Computed values

[PET-OMAD-S (machine-learned potential)] MgZn3 (P63/mmc) (remark: doubtful: the cell and its end members may not have kept one structure): mixing energy relative to Mg and Zn in the P63/mmc structure = -65.42 meV atom⁻¹